Simulation summary

[DFT (PBEsol)] Cd3S2Se (space group P3m1), +2% uniaxial strain parallel to [0001]: cell length a = 4.157 Å, c = 20.93 Å, density ρ = 5.094 g/cc, average nearest-neighbor distance = 2.559 Å, shortest Se–neighbor distance in the first coordination shell = 2.613 Å, longest Se bond length in the first coordination shell = 2.650 Å